Calculated properties

Formula	Space group	Case	Method	Result
cubic Rb3Bi	Fm-3m	-	LDA	cell volume per atom 41.0 A^3/atom
rhombohedral Mg4Zn3O7	R-3m, #166	R-3m-ordered, unlike-pair fraction 43%	MACE-MPA-0 (machine-learned potential)	B0 160 GPa
InCrO3	R3c	-	LDA	calculated E_gap 0.52 eV
monoclinic TaNbSe3	P21/m, #11	under 2 GPa pressure	PET-MAD-S 1.6 (machine-learned potential)	cell volume per atom 20.2 A^3/atom
orthorhombic Cu6AlBi	Pmm2, #25	-	PBE	density of states within about 0.2 eV of the Fermi energy 0.299 states/eV per atom
GeSi2O6	C222	+1.2% biaxial strain in the (001) plane	rigid-ion Morse (force field)	strain energy per atom 1.731 meV per atom; average in-plane stress (σxx + σyy)/2 (tensile > 0) 1.545 GPa
orthorhombic platinum monosilicide	Pnma, #62	-2.4% (001) biaxial strain	PBEsol	density of states within about 0.2 eV of the Fermi energy 0.252 states/eV per atom; strain energy per atom 16.26 meV per atom; average in-plane stress (σxx + σyy)/2 (tensile > 0) -7.280 GPa
monoclinic In2Al4P3As3	Cm, #8	-	r2SCAN	formation energy -0.57 eV atom⁻¹
Zr2PbSiO8	I-4m2	+2.4% uniaxial strain along [001], other dimensions held	PET-MAD-S 1.6 (machine-learned potential)	strain energy per atom 8.871 meV per atom; σ (uniaxial, tension positive) 9.224 GPa
orthorhombic Ca3SiSe	Imma, #74	-3% (001) biaxial strain	MACE-MPA-0+D3(BJ) (machine-learned potential)	lowest q = 0 optical phonon frequency ν_opt (minus sign if imaginary) -51.29 cm-1
In2GaAlP4	P3m1	P3m1 order with 40% unlike pairs	GFN1-xTB (tight binding)	energy per atom referenced to the P3m1-ordered phase with 20% unlike pairs -43.82 meV per atom
rhombohedral ordered In0.5Al0.5Sb	R3m, #160	[0001] axis strained uniaxially by -2%	r2SCAN	electron effective mass m* 0.06 mₑ
trigonal WReSe2Te2	P3m1, #156	-	HSE06	largest on-site spin moment 0.869 Bohr magnetons
cubic Li2PtCd	F-43m, #216	-	PBE	B0 66 GPa
hexagonal Nb2W3C2N3	P-6m2, #187	+1% (0001) biaxial strain	r2SCAN	(0001) out-of-plane strain -0.403 %
2H-Si0.5Ge0.5	-	-	r2SCAN	relative energy vs. the Pmma polymorph 20.92 meV per atom